Calculations on the reaction MoOCl4 → MoOCl3* + Cl* on bare TiN(100) (1.16 nm² cell) with r2SCAN+rVV10 (remark: other bonds change too) yield a Mo-Cl distance at the transition state (a bond that the reaction breaks) of 3.35 Å, a lower bound on the transition state's imaginary frequency of 50 cm-1 and a zero-point correction to the transition-state energy (relative to the separated reactants) of 0.02 eV.

With r2SCAN+rVV10, we obtain for the reaction MoCl5 → MoCl4* + Cl* (dissociative adsorption) on clean (111) surface of Cu (0.88 nm² cell) a Mo-Cl distance at the transition state (a bond that the reaction breaks) of 3.43 Å and a lower bound on the transition state's imaginary frequency of 36 cm-1.

Calculations on the reaction MoO2Cl2 → MoO2Cl* + Cl* (dissociative adsorption) on clean (111) surface of Pt (1.07 nm² cell) with r2SCAN+rVV10 (remark: its electronic state is in doubt; the saddle covers only a later part of the step; the saddle may be that of another motion) yield a Mo-Cl distance at the transition state (a bond that the reaction breaks) of 3.26 Å and a lower bound on the transition state's imaginary frequency of 63 cm-1.